DFT results

At the r2SCAN level, iron impurity atoms dissolved in titanium disilicide (TiSi2) (Cmcm) (rich limits set by the pure elements or spontaneous vacancies, ignoring other compounds) (remark: this method missed its lab check; this route is in doubt) shows an equilibrium activation energy Q for diffusion via Ti vacancies in the Ti-rich limit, measured from its lowest-energy site of 9.65 eV and an equilibrium E_a for Ti-vacancy-assisted diffusion from the ground-state site, Si-rich of 6.18 eV.